Computed values

Formula & Symmetry & Case & Functional & Remark & Result \\
\hline
non-crystalline Ga-Zn oxide of metal composition Ga:Zn = 2:1 & - & Zn atom (bonded to 4 O; 3.83 Å from the defect) at interstitial H (charge -1; as H on metal; nearest metals Zn at 1.6 Å, Zn at 1.7 Å, Zn at 2.4 Å, Zn at 2.8 Å and Ga at 3.5 Å) & LAK on r2SCAN geometries & such values missed their lab check; a learned potential made the glass; usually not the lowest form at this charge; includes a lasting rearrangement of the glass & quadrupole coupling C_Q of ⁶⁷Zn 33.8 MHz \\
a-In–Ga–Zn–O with cation ratio In:Ga:Zn = 1:1:4 & - & Zn atom (bonded to 4 O; 3.12 Å from the defect) at interstitial H (charge -1; as a hydroxyl; nearest metals Zn at 2.5 Å, Zn at 2.5 Å, Zn at 2.5 Å, Zn at 2.6 Å and Zn at 3.1 Å) & r²SCAN & not checked against measurements; a learned potential made the glass; metals trap two of the electrons, and in HSE06 such forms are almost never as stable as charge +1; without the cell's charged background, about 0.2 eV higher per unit of positive charge; with the core hole its sign may differ & initial-state Zn 1s binding-energy shift (relative to its element's mean in the defect-free film) -0.17 eV; initial-state Zn 1s binding-energy shift (relative to the same atom without the defect) 0.01 eV \\
NH$_{2}$/NH-terminated amorphous Si$_{3}$N$_{4}$ (4.3 NH$_{2}$/nm², 4.3 NH/nm²) & - & reaction N-H* + Ru(EtCp)(dmpd) → N-Ru(EtCp)* + Hdmpd (Ru(EtCp)(dmpd) = (2,4-dimethylpentadienyl)(ethylcyclopentadienyl)ruthenium), 1.16 nm² cell & rev-vdW-DF2//r2SCAN+rVV10 & r2SCAN+rVV10 missed its lab check on barriers; crowded by its periodic images; its edge-sharing tetrahedra may be unusually reactive; one patch of a glass that a learned potential made; the saddle may be that of another motion; the slab has a lower form & activation barrier (from the adsorbed state) 1.25 eV; transition-state energy (relative to the separated reactants) 0.41 eV \\
amorphous InGaZnO$_{4}$ with a low mass density of 4.75 g cm⁻³ & - & Ga atom (bonded to 4 O at 1.83 to 1.88 Å), defect-free, quenched sample 5 & r²SCAN & such values missed their lab check; a learned potential made the glass & quadrupole coupling C_Q of ⁷¹Ga -20.5 MHz; field-gradient asymmetry η 0.48 \\
the gas-phase abstraction RuF5 + H → RuF4 + HF & - & - & transition-state theory with Eckart tunneling on r2SCAN-D4//ωB97X-D3(BJ) & not checked against measurements; overstated, as the saddle lies below the reactants & log10 of the rate constant in cm³ molecule⁻¹ s⁻¹ (100 °C, high-pressure limit) -8.7; log10 of the rate constant in cm³ molecule⁻¹ s⁻¹ (200 °C, high-pressure limit) -8.6; log10 of the rate constant in cm³ molecule⁻¹ s⁻¹ (300 °C, high-pressure limit) -8.6; log10 of the rate constant in cm³ molecule⁻¹ s⁻¹ (400 °C, high-pressure limit) -8.6 \\
substitutional nitrogen impurity (N_O) in an amorphous oxide of In and Ga in the atomic ratio 1:2 & - & at an O site originally bonded to Ga at 1.84 Å, In at 2.11 Å, In at 2.19 Å & HISS & a learned potential made the glass; not checked against measurements, and a related check on crystals missed; a single hole may be bound too weakly; one site in one model; includes a lasting rearrangement of the glass & effective correlation energy U -0.09 eV \\
monoclinic HfO$_{2}$ & - & substitutional W on the Hf site (WHf), charge 0, spin 1, about C1 symmetry, nucleus: W with 7 O at 2.02 to 2.19 Å, part of the defect and with the most spin & r2SCAN on HSE06 geometries & - & net spin on the atom (in its Voronoi cell) 1.474 electrons \\
neutral Mg atom interacting with a neutral Bi atom in vacuum & - & lowest electronic state found, head-on collision, by centre-of-mass energy & scalar-relativistic r2SCAN & not checked against measurements & distance of closest approach (at 300 eV) 0.818 Å; distance of closest approach (at 1000 eV) 0.570 Å; distance of closest approach (at 3000 eV) 0.3941 Å \\
W-for-N substitution in a suspended h-BN monolayer & - & - & HSE06 & the spin is unsure; such sites, shapes and spins missed their lab check & net spin moment (charge +1) 0.0 μB \\
entrance-channel complex of the gas-phase In(CH$_{3}$)$_{3}$ + Zn(C$_{2}$H$_{5}$)$_{2}$ → In(C$_{2}$H$_{5}$)(CH$_{3}$)$_{2}$ + Zn(C$_{2}$H$_{5}$)(CH$_{3}$) exchange reaction & - & singlet & r2SCAN-D4//ωB97X-D3(BJ) & not checked against measurements & enthalpy at 298 K relative to the separated reactants -31.9 kJ/mol \\
gas-phase dissociative ionization e⁻ + CoCl(tmeda) → Co(tmeda)⁺ + Cl + 2 e⁻ & - & tmeda: tetramethylethylenediamine & B2GP-PLYP-D3(BJ)//ωB97X-D3(BJ) & not checked against measurements & thermochemical threshold energy at 0 K 9.43 eV \\
AlCl3 adsorbed on Al-terminated θ-CuAl2(001) precovered with 21.9 Cu per nm² & - & 1.46 nm² cell & rev-vdW-DF2 & the surface itself rearranges; the layer rearranges into a lower form than its reference; an adsorbed state may be short-lived; the layer has a lower arrangement that the search missed; the layer is metastable & net Bader charge on the adsorbate -0.13 e; work function change on adsorption 0.31 eV; highest harmonic wavenumber of the adsorbate 418 cm-1 \\
F at the asymmetric 52.2° grain boundary (3 -4 0)/(2 -11 10) (Σ75) in bcc Mo & - & lowest arrangement found, 5.37 solute atoms per nm² & RPBE & not checked against measurements; the solute changed the boundary's structure; a lower structure may exist & segregation energy from its most stable site in bulk Mo (negative if bound) (mean per solute atom) -3.39 eV \\
atomic N adsorbed on a free monolayer of MoS2, with one top S in 16 missing & - & coverage 0.72 per nm² & r2SCAN+rVV10 & - & deformation energy of the surface 0.18 eV; interaction energy of the deformed adsorbate and surface -6.07 eV; nonlocal dispersion term of the adsorption energy -0.14 eV; zero-point energy change on adsorption 0.10 eV; highest harmonic wavenumber of the adsorbate 578 cm-1 \\
bare Cu(111) & - & reaction HfCp(NMe2)3 → Hf(C5H5)(NMe2)2* + NMe2* (HfCp(NMe2)3 = (cyclopentadienyl)tris(dimethylamido)hafnium) at a full inhibitor layer of 2,2,6,6-tetramethyl-3,5-heptanedione (enol) (bound by Hthd → C11H19O2* + ½ H2; 1.3 per nm²), 1.48 nm² cell, gas at 10 Pa & transition-state theory on rev-vdW-DF2//r2SCAN+rVV10 & not checked against measurements; an unconfirmed saddle; the inhibitors move aside, over an unknown barrier; the product can fall back, so it assumes a further step that takes 1 s; with estimated vibrations & log10 of the net rate per site in s⁻¹, ignoring competing reactions (150 °C) -34.1; log10 of the net rate per site in s⁻¹, ignoring competing reactions (250 °C) -30.9; log10 of the net rate per site in s⁻¹, ignoring competing reactions (350 °C) -28.6 \\
a-In–Ga–Zn–O with cation ratio In:Ga:Zn = 1:2:1 & - & Zn atom (bonded to 4 O; to 5 O without the defect; 2.53 Å from the defect) at an O vacancy holding one H (charge +1; as H on metal; the missing O was bonded to 1 In, 1 Ga and 1 Zn; nearest metals Ga at 1.8 Å, In at 2.1 Å, Zn at 2.5 Å, Ga at 2.8 Å and Zn at 3.4 Å) & r²SCAN & such values missed their lab check; a learned potential made the glass & quadrupole coupling C_Q of ⁶⁷Zn -29.2 MHz; field-gradient asymmetry η 0.64 \\
Co substituting for Si at the coincidence interface of Si-terminated CoSi2(111) with N-terminated WC-type TaN(0001) & - & one antisite atom per 0.86 nm², matched at 7:12 surface cells, rotated by 10.9°, TaN strained by -2.2% and -2.2% & PBEsol & not checked against measurements; an idealized interface, with no sites tried inside the TaN; a lower structure may exist; the clean interface may be only metastable; the antisite atom relaxes over 1 Å off that site & segregation energy from a substitutional site in bulk CoSi2 (negative if bound) (most stable site) -0.55 eV \\
solid Ga(MeCN)Cl3 & - & molecular crystal, space group P21/c & rev-vdW-DF2 & this method missed its lab check on differences between like compounds & change in zero-point energy on sublimation -2.2 kJ/mol \\
gaseous ZrCl4(AsH3)⁺ & - & doublet, cation of: (arsine)tetrachlorozirconium & ωB97X-D3(BJ) & - & Hirshfeld spin population on the arsine ligand 0.68 \\
gas-phase dissociation Ir(MeCp)(CO) → Ir(CO) + MeCp & - & - & B2GP-PLYP-D3(BJ)//ωB97X-D3(BJ) & not checked against measurements; a ground state's spin is unsure & bond dissociation energy at 0 K 3.27 eV \\
Si (Fd-3m) with In on 3.12% of the Si sites (1.5×10²¹ cm⁻³) & - & periodic array of neutral dopants, at the undoped r2SCAN lattice, no spin-orbit coupling & TASK on r2SCAN geometries & not checked against measurements & number of free holes per dopant 1 \\
bare Ir(111) & - & C atom (bonded to 2 H and 2 C) of intact adsorbed EtCOOH, coverage 0.98 per nm² & PBEsol ΔSCF on r2SCAN+rVV10 geometries & its lab check passed, but had no case like this; the hole is probably overscreened in this small cell; a charge-transfer final state, so the main line may lie higher & core-level C 1s binding energy (from the Fermi level, calibrated to one measured line) 285.55 eV \\
gaseous POF2 & - & name: difluorooxophosphorus & ωB97M-V//ωB97X-D3(BJ) & - & O 2p share of the extra electron's orbital in the relaxed anion 40 %; P 3s share of the extra electron's orbital in the relaxed anion 23 %; P 3p share of the extra electron's orbital in the relaxed anion 18 %; F 2p share of the extra electron's orbital in the relaxed anion 13 %; share of the extra electron's orbital in the relaxed anion that lies outside the free atoms' occupied shells 6 %; root-mean-square radius of the extra electron's orbital in the relaxed anion 1.6 Å \\
gas-phase reaction InCp + NH3 → In(NH2) + CpH & - & - & ωB97M-V//PBE0-D3(BJ) & not checked against measurements & reaction enthalpy at 298 K 115.1 kJ/mol; Gibbs energy of reaction at 298 K and 1 bar 106 kJ/mol; Gibbs energy of reaction at 500 K and 1 bar 100 kJ/mol; Gibbs energy of reaction at 700 K and 1 bar 93 kJ/mol \\
gas-phase dissociation MeC≡CMe → CH3CCCH2 + H & - & parent molecule: 2-butyne & PBE0-D3(BJ)//ωB97X-D3(BJ) & not checked against measurements & bond dissociation energy at 0 K 3.63 eV \\
gas-phase reaction [Y(SH)3]2 → 2 Y(SH)3 & - & - & a collision-limit estimate on PBE0-D3(BJ) & not checked against measurements & log10 of an upper bound on the high-pressure rate constant in s⁻¹ (200 °C) -10.0; log10 of an upper bound on the high-pressure rate constant in s⁻¹ (300 °C) -4.7; log10 of an upper bound on the high-pressure rate constant in s⁻¹ (400 °C) -1.1 \\
bare tungsten(110) & - & reaction HfCpCl3 → Hf(C5H5)Cl2* + Cl* (HfCpCl3 = trichloro(cyclopentadienyl)hafnium) at a full inhibitor layer of acetic acid (bound by AcOH → C2H3O2* + ½ H2; 7.4 per nm²), 1.48 nm² cell, gas at 10 Pa & transition-state theory on rev-vdW-DF2//r2SCAN+rVV10 & not checked against measurements; the inhibitors move aside, over an unknown barrier; the product can fall back, so it assumes a further step that takes 1 s; with estimated vibrations & log10 of the net rate per site in s⁻¹, ignoring competing reactions (150 °C) -31.0; log10 of the net rate per site in s⁻¹, ignoring competing reactions (250 °C) -28.0; log10 of the net rate per site in s⁻¹, ignoring competing reactions (350 °C) -25.8 \\
reaction Ti(N(CH3)2)(NH)* → Ti(N(CH3)2)* + NH* on N/Ti-terminated TiN(100) & - & - & r2SCAN+rVV10//rev-vdW-DF2 & this method puts whole depositions too far uphill & reaction energy (each species adsorbed separately) 2.34 eV \\
cubic NiAl & Pm$\bar{3}$m & in tension along [100], other stresses relaxed & r²SCAN & past the first instability in r2SCAN & transverse strain (perpendicular to the load and to [010], at 40% tensile strain) -10.6 %; transverse strain (perpendicular to the load and to [010], at 42.5% tensile strain) -10.8 %; transverse strain (perpendicular to the load and to [010], at 45% tensile strain) -10.9 %; transverse strain (perpendicular to the load and to [010], at 47.5% tensile strain) -11.1 %; transverse strain (perpendicular to the load and to [010], at 50% tensile strain) -11.2 %; transverse strain (perpendicular to the load and to [010], at 52.5% tensile strain) -11.3 % \\
the gas-phase dissociative electron attachment e⁻ + Si(OH)(OEt) → Si(OEt)⁻ + OH & - & - & r2SCAN-D4//ωB97X-D3(BJ) & not checked against measurements & thermochemical threshold energy at 0 K 4.54 eV \\
the reaction Si3H8* → SiH3SiHSiH3* + H* on Si-terminated tetragonal MoSi2(112) precovered with 12.1 O per nm² & - & 1.24 nm² cell & harmonic transition-state theory on optB88-vdW//rev-vdW-DF2 & the same calculation in rev-vdW-DF2 missed its lab check on clean surfaces' barriers; the surface itself rearranges; the layer has a lower arrangement that the search missed; may include a further rebuilding of the surface & log10 of the forward rate constant in s⁻¹ (200 °C) -1.0; log10 of the forward rate constant in s⁻¹ (300 °C) 1.4; log10 of the forward rate constant in s⁻¹ (400 °C) 3.1; log10 of the backward rate constant in s⁻¹ (300 °C, per site at unit coverages) 0.9 \\
non-crystalline In-Ga oxide of metal composition In:Ga = 1:5 & - & O atom (bonded to 3 Ga at 1.88 to 1.89 Å), defect-free, quenched sample 1 & r²SCAN & such values missed their lab check; a learned potential made the glass & quadrupole coupling C_Q of ¹⁷O 5.57 MHz; field-gradient asymmetry η 0.14 \\